Calculated properties

Calculations on monoclinic Co5Ir (C2/m, no. 12) with r2SCAN meta-GGA yield an energy of formation of 0.01 eV per atom.

With r2SCAN+rVV10, we obtain for monoclinic BaYCuSe3 (P2_1/m, no. 11) a volume of 26.7 Å³ per atom.